Task: estimate the VASP (PBEsol with hybrid band edges) result for magnesium-doped CuScO2 with a dopant concentration of 10^19.4 cm⁻³, annealed at 600 °C after growth at 600 °C, an anion share of 1, a copper share of 0.5 and a hydrogen partial pressure of 10^−1.5 bar (remark: hydrogen from H2 or its compound with the anion, whichever gives it the lower chemical potential).
Answer: log₁₀ of the valence-band hole concentration in cm⁻³ 16.44, decimal logarithm of the compensation charge density in cm⁻³ 19.36 and supersaturation expressed as a chemical potential difference -0.200 eV